Simulation summary

CdHgI4 in P-4m2 by r2SCAN+rVV10 → theoretical widest gap near the Fermi level 1.801 eV, theoretical gap between filled and empty levels 1.801 eV
Na2TaSbO6 in No. 14 by DFT-PBE (remark: doubtful) → mean electron mass 0.47 m_e
Zn3STe2 in No. 156 by DFT-PBEsol → shear modulus (Hill average) 25.44 GPa, Young's modulus (Hill average) 66.36 GPa, elastic constant C11 91.15 GPa, elastic constant C12 41.01 GPa
Fe-Co-Ni compound FeCoNi2 in No. 99, (1 1 0) facet, 5.2 Å thick layer by DFT-PBEsol → density of states within about 0.2 eV of the Fermi level 1.313 states/eV per atom, spin polarisation near the Fermi level -68.25 %, largest spin moment on one atom 2.904 μB
GST-124 (GeSb2Te4) in No. 160, neutral Ge interstitial, vs. pure elements, 28 atoms/cell by DFT (LDA) (remark: doubtful: it includes the strain energy of another functional's geometry) → defect formation energy 1.4 eV
yttrium indium nitride (YInN2) in No. 123 by RPBE (remark: doubtful) → density of states within about 0.2 eV of the Fermi level 0.018 states/eV per atom
ZrSnSe2S2 in No. 10, ultrathin sheet, 3-layer-thick film by PBE+D3(BJ) → cleavage energy 0.4 J/m2
dipotassium selenide (K2Se) in No. 139, neutral K monovacancy, 24-atom simulation cell, +1.5% equibiaxial strain parallel to (001) by DFT-PBEsol → theoretical widest gap near the Fermi level 2.091 eV, theoretical gap between filled and empty levels 0.000 eV
GaAl3Sb2As2 in Pm by DFT (LDA) → bulk modulus 64 GPa
(0 0 1) C54 titanium disilicide surface in No. 70, 12.8 Å thick layer by DFT (r2SCAN) → work function 3.6 eV; vs experimental value: TiSi2 (Fddd): work function 3.95 eV
Co-Rh-Al compound Co2RhAl3 in No. 164 by DFT (r2SCAN) (remark: doubtful) → density of states within about 0.4 eV of the Fermi level 0.344 states/eV per atom
(0 1 0) M'-type yttrium orthotantalate surface, 11.1 Å thick layer by DFT-PBE → ionization energy 7.5 eV
Y2Lu2S5O in No. 5 by DFT (r2SCAN) → mean electron mass 0.85 m_e
NaAgP4Bi2Se12 in No. 1 by optB88-vdW (remark: doubtful) → hole mass (harmonic mean over directions) 3.447 m_e
yttrium monoaluminate (YAlO3), (11-20) thin film, ca. 11 Å thick by DFT-PBE → electron affinity 2.5 eV
InAl2As2P in No. 156 by GFN1-xTB (tight binding) → volume 23 Å³/atom
yttrium orthoscandate (YScO3) in No. 148 by DFT-PBEsol → volume 13 Å³/atom
ScSb3Se2Te4, ultrathin sheet by WC (remark: doubtful) → ionization energy 4.9 eV
(1 0 0) α-PbO2-type stannic oxide surface in No. 60, 9.6 Å thick layer by rigid-ion Morse (force field) → surface energy 2.6 J/m2
D019 trititanium aluminide, In-on-Al substitution, 1 of 6 replaced by DFT-PBEsol → substitution energy 0.5 eV
(1 0 0) CsNa2BO3 surface in No. 59, 14.7 Å thick layer by DFT-PBE → electron affinity 2.0 eV
tantalum niobium nitride (TaNbN2) in No. 187, (11-20) facet, 8.8 Å thick layer by DFT-PBEsol → density of states within about 0.2 eV of the Fermi level 0.536 states/eV per atom
tripotassium phosphide (K3P) in No. 194 by DFT-PBE → energy of formation -0.2 eV/atom
(11-20) Sn2GeSeTe2 surface in No. 156, 4.3 Å thick layer by HSEsol → theoretical smallest direct gap 1.493 eV